DFT results

Task: estimate the r2SCAN result for Al₂GaBP₄ (Amm2) (remark: without LO-TO splitting).
Answer: maximum zone-center phonon frequency (no LO-TO splitting) 595 1/cm

Task: estimate the MACE-MPA-0 (machine-learned potential) result for Zn₃CuTe₄ (P4̄3m) (+1% biaxial strain in the (110) plane) (remark: without LO-TO splitting).
Answer: maximum zone-center phonon frequency (no LO-TO splitting) 162 1/cm

Q: What does r2SCANh give for Ga₂In₃P₄Sb (Cm)?
A: The calculated direct band gap is 1.339 eV.

Task: estimate the r2SCAN+D4 result for CdPO₂Cl (P2₁/m).
Answer: lowest zone-center optical phonon frequency (negative if imaginary) -444.3 1/cm, average electronic part of the relative permittivity 3.956 and mean long-wavelength refractive index 1.989

Q: What does HSEsol give for AlCuCo₂ (Fm3̄m) (on the lattice of Rh2CuAl)?
A: The net spin moment is 0.87 μB per atom.

Task: estimate the MVS result for TiGeSi2O8 (Immm).
Answer: calculated direct band gap 2.248 eV

Q: What does r2SCAN give for Sc2AsS (P63/mmc)?
A: The density is 4.212 g cm⁻³, the average nearest-neighbor distance is 2.672 Å, the a-axis length is 3.758 Å, the c lattice constant is 12.70 Å and the ⟨d_NN⟩ (S site, 6-fold coordination) is 2.720 Å.

Task: estimate the PBEsol result for TaScMg₂O₆ (R3).
Answer: formation enthalpy -3.06 eV per atom

Q: What does r2SCAN+D3(BJ) give for 2H-WS₂ (P6₃/mmc) (-1.5% uniaxial strain along [1-100])?
A: The calculated band gap E_g is 1.14 eV.
Measurements on unstrained WS2 (P63/mmc) find a band gap of 1.4 eV (bulk, indirect).

Q: What does mBEEF give for CaLaCd2 (Fm-3m) (on the lattice of CaLaRh2)?
A: The electronic DOS in a window of about ±0.2 eV centered on the Fermi energy is 0.511 states/eV per atom and the average Fermi velocity is 6.005 10⁵ m/s.

Q: What does rSCAN give for BiMgBaH (P4/nmm)?
A: The atomic volume is 26.7 Å³/atom.

Task: estimate the MACE-MPA-0 (machine-learned potential) result for Ga₂SrO₄ (P2₁).
Answer: lowest zone-center optical phonon frequency (negative if imaginary) 58.62 1/cm

Task: estimate the HSE06 result for PdAu7 (Fm-3m).
Answer: calculated band gap E_g 0.00 eV

Q: What does r2SCAN give for ordered Sn₀.₅Ge₀.₅Pb₂ (P3m1)?
A: The atomic volume is 37.4 Å³/atom.

Q: What does PBEsol+D3(BJ) give for NOClF4 (I4cm) (at 4.5 GPa)?
A: The atomic volume is 11.6 Å³/atom.

Task: estimate the PBEsol result for In₂CuAgTe₄ (I4̄) (at 3 GPa).
Answer: lowest zone-center optical phonon frequency (negative if imaginary) 30.52 1/cm